Crystal  Space group  Case  Functional  Result  expt.
NbWMo$_{2}$  Imm2, orthorhombic  -  PET-OMAD-S (machine-learned potential)  ΔE$_{f}$ -0.07 eV/atom  -
β-Zn2P2O7  C2/m  -  HSE  computed E$_{gap}$ 5.88 eV  -
GaN  -  -  GGA-PBEsol  computed E$_{gap}$ 1.88 eV  band gap = 3.39 eV (2H, direct)
rock-salt ZrC  Fm$\bar{3}$m, cubic  ε_[111] = -2%, uniaxial  HSEsol  computed E$_{gap}$ 0.00 eV  -